PET-OMat-S (machine-learned potential) gives C2GePb3 [I-4m2] a K0 of 58 GPa.
MACE-MPA-0 (machine-learned potential) gives Fe3Pd [C2/m] a K0 of 132 GPa.
PBE+D3(BJ) predicts that CaCl4Mg [C2/m] (C2/m ordering, 50% unlike pairs) has a K0 of 19 GPa.
PET-OMat-S (machine-learned potential) gives YInN2 [Pm] a K0 of 150 GPa.